MgRh₂P₂ [I4/mmm, tetragonal] by r²SCAN -> free-carrier plasma energy without interband screening 2.51 eV, lowest principal unscreened plasma frequency 2.24 eV, lowest plasmon energy 3.22 eV, spectral width of the transmission window above the plasmon 0.00 eV, solar absorptance αs (opaque) 49 %, visible light transmittance of a 10 nm film 26 %
Sr₂MgZn₄Si₃ [P4̄m2, tetragonal] by r²SCAN -> free-carrier plasma energy without interband screening 3.67 eV, lowest principal unscreened plasma frequency 1.45 eV, lowest plasmon energy 13.02 eV, solar absorptance αs (opaque) 49 %, visible light transmittance of a 10 nm film 21 %, spectral width of the indefinite-permittivity range 0.55 eV
BaMgPdSn₂ [P4/nmm, tetragonal] by r²SCAN -> free-carrier plasma energy without interband screening 4.16 eV, lowest principal unscreened plasma frequency 2.97 eV, lowest plasmon energy 11.18 eV, solar absorptance αs (opaque) 45 %, visible light transmittance of a 10 nm film 38 %, spectral width of the indefinite-permittivity range 0.00 eV
V12Rh3Ga [Pmmm] by r²SCAN -> free-carrier plasma energy without interband screening 2.47 eV, lowest principal unscreened plasma frequency 1.93 eV, lowest plasmon energy 11.82 eV, localized surface plasmon resonance quality factor −ε1/ε2 at 633 nm 0.24, solar absorptance αs (opaque) 32 %, visible light transmittance of a 10 nm film 12 %